We ran r2SCAN+rVV10 on HfNb2Te4Se2 (P3m1, No. 156) and found that its zz component of the Hf electric-field-gradient tensor in its principal axis system is -19.6 ×10²¹ V/m², its ηQ(Hf) is 0.00, its magnitude of e²qQ/h at the Hf site is 1594 MHz and its Hf NQR frequency ν_NQR (highest line) is 342 MHz.
We ran r2SCAN on Pb8Y6OF32 (R-3, No. 148) and found that its zz component of the Y electric-field-gradient tensor in its principal axis system is 5.91 ×10²¹ V/m², its ηQ(Y) is 0.03, its zz component of the O electric-field-gradient tensor in its principal axis system is 1.07 ×10²¹ V/m², its ηQ(O) is 0.00, its magnitude of e²qQ/h at the O site is 0.662 MHz and its O NQR frequency ν_NQR (highest line) is 0.199 MHz.